Computed values

With BEEF-vdW, we obtain for Cs7Rb2AuO (Cmcm) (compare: mixture) a formation energy calculated with the BEEF-vdW functional of -0.353 eV/atom, a formation energy uncertainty from the BEEF-vdW ensemble of 0.117 eV/atom, an ensemble spread of the energy of decomposition into competing phases of 11 meV atom⁻¹ and a share of ensemble functionals that energetically favor it over the mixture of competing phases of 0.00 %.